Simulation summary

We ran MS1 on BaSnWO6 [P312] and found that its calculated minimum direct energy gap is 2.798 eV.